DFT results

[r2SCAN] AlNaK2O3 (Cmme), 300 K: lattice thermal conductivity (a) = 5.5 W/(m K), lattice thermal conductivity (b) = 2.8 W/(m K), lattice thermal conductivity (c) = 2.8 W/(m K)